Formula  Symmetry  experiment  Functional  Result
H$_{3}$PO$_{2}$  P2$_{1}$  H3PO2 (P21212): formation enthalpy = -145.5 kcal/mol, or -1.052 eV/atom (relative to white phosphorus)  optB86b-vdW  energy of formation -1.0 eV per atom
BiSF  P6$_{3}$/mmc  -  DFT-r2SCAN  volume 22 Å³ per atom
ScCuSi (scandium copper silicide)  P6$_{3}$/mmc  -  DFT-r2SCAN  energy of formation -0.7 eV per atom
double perovskite Sr$_{2}$FeIrO$_{6}$  C2/m  -  DFT-r2SCAN  energy of formation -2.1 eV per atom
Rb3NbSe2S2  Fmm2  -  DFT-HSE06  computed least direct gap 2.93 eV
Li-Ca-Ag compound LiCa$_{2}$Ag  Fm-3m  -  DFT-r2SCAN  volume 27 Å³ per atom
SrTiSiO5  C2/c  -  DFT-r2SCAN  energy above competing phases 4 meV/atom
Y-Fe compound YFe$_{3}$  Pm-3m  -  DFT-r2SCAN  volume 16 Å³ per atom
Hf-Au compound HfAu$_{2}$  I4/mmm  -  DFT-r2SCAN  net moment 0.1 μB per atom
Co$_{2}$Cr$_{3}$RhS$_{8}$ (cobalt chromium rhodium sulfide)  R-3m  -  DFT-r2SCAN  computed least direct gap 0.64 eV
SrB$_{2}$O$_{3}$F$_{2}$  Pmn2$_{1}$  -  DFT-HSE06  computed least direct gap 7.15 eV; density 3.64 g/cm³; energy above competing phases 102 meV/atom
BaPdTe (barium palladium telluride)  P6$_{3}$/mmc  -  DFT-PBE  volume 30 Å³ per atom
Ruddlesden–Popper Sr$_{4}$Ti$_{3}$O$_{10}$  -  -  r²SCAN+rVV10  shear modulus 102 GPa; Young's modulus 253 GPa
LuCoSi$_{2}$ (lutetium cobalt silicide)  Cmcm  -  DFT-r2SCAN  net moment 0.0 μB per atom
NaBi(CO$_{3}$)$_{2}$  P-42m  -  DFT-r2SCAN  volume 17 Å³ per atom
YMnPd$_{2}$Sb$_{2}$ (yttrium manganese palladium antimonide)  P-4m2  -  DFT-PBE  density 7.44 g/cm³; energy above competing phases 84 meV/atom; cohesive energy 4.11 eV/atom; states at Fermi level 0.27 per eV per atom